Computed values

crystal	system	method	vertical displacement of SiO at 4.86 fs [Å]	vertical displacement of SiO at 9.9 fs [Å]	vertical displacement of SiO at 14.97 fs [Å]	vertical displacement of SiO at 21.01 fs [Å]	vertical displacement of SiO at 28.79 fs [Å]	vertical displacement of SiO at 37.04 fs [Å]
Si3N4(10-10) (β), bare then modified, 2 N ⟶ 3 O at 6.0 nm⁻²	recoil ejection of SiO from the surface, SiO kicked as a unit along the outward surface normal, shared ligands included, bound by 3 Si-O and 1 O-Si bonds, Si 2.42 Å below the topmost atom, 1.32 nm² supercell, T = 0 K, one 29.02 eV recoil trajectory	r²SCAN molecular dynamics	0.53	1.05	1.51	2.01	2.56	3.03